DFT results

orthorhombic NbS$_5$ in Cmcm, No. 63 | r²SCAN+rVV10 | formation energy: -0.5 eV/atom
hexagonal OSc$_3$Zr in P6$_3$/mmc, No. 194 | r²SCAN | density: 4.12 g/cm³ | cohesive energy: 5.35 eV/atom | states at Fermi level: 0.801 per eV per atom